Simulation summary

According to DFT-r2SCAN, ordered Sn2.5Ge0.5C2 (R3m, No. 160) has an average DOS within approximately ±0.2 eV of the Fermi level of 0.115 states/eV per atom.
At the HSE06+D3(BJ) level, the neutral point defect V(Cd) (site 1 of 2) in Zn3Cd2MgO6 (Cm, No. 8) (periodic cell with 36 atoms) shows a computed largest Eg near the Fermi energy of 1.191 eV, a computed E_LUMO − E_HOMO of 0.154 eV, a net spin magnetisation per cell of 2 μB and a largest on-site spin moment of 0.605 μB.